Computed values

* Cs2LiNF6 (space group Fm-3m), at 3 GPa: DFT-r2SCAN (remark: without LO-TO splitting) highest-frequency Γ mode without LO–TO splitting 459 cm⁻¹
* Al$_4$CuPt$_5$ (space group #123): PET-OMat-S (machine-learned potential) (remark: without LO-TO splitting) highest-frequency Γ mode without LO–TO splitting 352 cm⁻¹
* SnRb$_2$H$_5$F (space group #107): PET-MAD-S 1.6 (machine-learned potential) (remark: without LO-TO splitting) highest-frequency Γ mode without LO–TO splitting 1612 cm⁻¹
* Au$_4$Nb (space group #87): DFT-PBEsol (remark: without LO-TO splitting) highest-frequency Γ mode without LO–TO splitting 166 cm⁻¹
* W3TiC2Ge2 (space group P3m1): PET-MAD-S 1.6 (machine-learned potential) (remark: without LO-TO splitting) highest-frequency Γ mode without LO–TO splitting 624 cm⁻¹
* AlFe$_2$Ta (space group #123), using the VFe$_2$Al cell parameters: DFT-HSE06 (remark: without LO-TO splitting) highest-frequency Γ mode without LO–TO splitting 464 cm⁻¹
* Zn$_2$Ni$_4$CoFeC$_2$ (space group #139): DFT-PBEsol (remark: without LO-TO splitting) highest-frequency Γ mode without LO–TO splitting 853 cm⁻¹
* WSi$_4$C$_5$ (space group #160): MACE-MPA-0 (machine-learned potential) (remark: without LO-TO splitting) highest-frequency Γ mode without LO–TO splitting 838 cm⁻¹
* AlTa$_5$ (space group #12): DFT-PBEsol (remark: without LO-TO splitting) highest-frequency Γ mode without LO–TO splitting 309 cm⁻¹
* C$_{17}$H$_{10}$N$_5$O$_8$Se$_4$ (space group #2): r²SCAN+D3(BJ) (remark: without LO-TO splitting) highest-frequency Γ mode without LO–TO splitting 3300 cm⁻¹
* Pb$_2$Co$_2$Ca (space group #139): PET-OMat-S (machine-learned potential) (remark: without LO-TO splitting) highest-frequency Γ mode without LO–TO splitting 207 cm⁻¹
* Ti2VPd12 (space group I4/m): SevenNet-0 (machine-learned potential) (remark: without LO-TO splitting) highest-frequency Γ mode without LO–TO splitting 187 cm⁻¹